Calculated properties

amorphous SiO₂ with 4.1 OH per 100 Å² of surface, reaction [C5H9O2]* + Mo(CO)6 → [C5H9O2]Mo(CO)5* + CO at a full inhibitor layer of pivalic acid (bound by tBuCOOH + OH* → C5H9O2* + H2O; 2.8 per nm²), less one molecule per cell,, 1.45 nm² supercell, gas pressure 10 Pa
functional: transition-state theory on optB88-vdW//r2SCAN+rVV10
remark: not checked against measurements; an unconfirmed saddle; one patch of a glass that a learned potential made; the slab has a lower form; with estimated vibrations
Arrhenius parameter Ea for the rate constant from the adsorbed state at 250 °C: 1.33 eV
log10 of the first-order rate constant for reaction of the adsorbed species, in s⁻¹, at 250 °C: -0.1
log10 of the reverse rate constant in s⁻¹ at 250 °C: 8.6
log10 of the reaction probability at 250 °C: -8.8